[r2SCAN+rVV10] CdAsCl (P2₁/m, #11): hole mass (at 27° from [10−1]) = 0.30 m_e, hole mass (at 6° from [101]) = 1.1 m_e, hole mass (along b) = 3.7 m_e
[r2SCAN+U] Zn₂V₃O₈ (R3̄m, #166): hole mass (in the ab plane) = 2.7 m_e
[r2SCAN+U] Cs2Cu3CoF10 (P-1): hole mass (at 19° from [110]) = 2.9 m_e, hole mass (at 18° from b) = 14 m_e
[r2SCAN+rVV10] PaOAt₂ (R3m, #160): hole mass (in the ab plane) = 0.33 m_e
[r2SCAN+U] LuTiO₃ (Cc, #9): hole mass (along b) = 15 m_e, hole mass (along [101]) = 27 m_e, hole mass (at 7° from [10−1]) = 33 m_e
[r2SCAN+rVV10] K₂NdAcTe₄ (P2/m, #10): hole mass (along a) = 0.52 m_e, hole mass (along b) = 0.54 m_e, hole mass (normal to the ab plane) = 2.1 m_e
[r²SCAN] Ca2NbN3 (Cmc21): hole mass (along c) = 2.2 m_e, hole mass (along a) = 4.9 m_e, hole mass (along b) = 16 m_e
[r2SCAN+rVV10] β-GeSe2 (P21/c): hole mass (along a) = 0.70 m_e, hole mass (along b) = 4.9 m_e, hole mass (along c) = 7.6 m_e
[r²SCAN] Na₃Tm₃ZrS₈ (R3̄m, #166): hole mass (in the ab plane) = 0.60 m_e, hole mass (along c) = 6.5 m_e
[r2SCAN+U] Ca₂TiVO₆ (P2₁/c, #14): hole mass (at 6° from the normal to the ab plane) = 3.3 m_e, hole mass (at 6° from a) = 5.8 m_e, hole mass (along b) = 8.3 m_e
[r2SCAN+rVV10] CuP₄S₃I (Cmce, #64): hole mass (along a) = 0.98 m_e, hole mass (along b) = 2.8 m_e, hole mass (along c) = 3.6 m_e
[r2SCAN+rVV10] CsNaHgTe₂ (I4̄m2, #119): hole mass (in the ab plane) = 2.0 m_e, hole mass (along c) = 0.18 m_e
[r²SCAN] CsN3O4 (Pca21): hole mass (along c) = 14 m_e
[r2SCAN+rVV10] KAl2Br7 (P21/c): hole mass (along b) = 6.1 m_e, hole mass (along a) = 6.8 m_e, hole mass (normal to the ab plane) = 10 m_e
[r²SCAN] La₃FeWO₆S₃ (P6₃/m, #176): hole mass (in the ab plane) = 15 m_e, hole mass (along c) = 1.3 m_e
[r²SCAN] GdHSe (P-6m2): hole mass (in the ab plane) = 0.23 m_e, hole mass (along c) = 1.4 m_e